DFT results

We ran DFT-r2SCAN on a neutral Sb-on-Mg antisite (SbMg) (next to 2 Ag and 10 Mg) in hexagonal Mg14AgSb [#187] (32-atom cell, chemical potentials of the pure elements) and found that its formation energy is -0.36 eV. When a neutral vacancy on the Al sublattice (VAl) (next to 10 Al and 2 Cu) in orthorhombic Al2Cu [#47] (36-atom supercell) is calculated with r²SCAN+D4, the DOS near E_F (about ±0.4 eV) is 0.310 states/eV per atom. We ran DFT-HSE06 on orthorhombic TaTi2NbO8 [#47] and found that its calculated E_gap is 0.00 eV. We ran DFT (LDA) on cubic Sc2ZnAl [#225] and found that its DOS near E_F (about ±0.2 eV) is 0.629 states/eV per atom and its mean Fermi speed is 3.258 10⁵ m/s.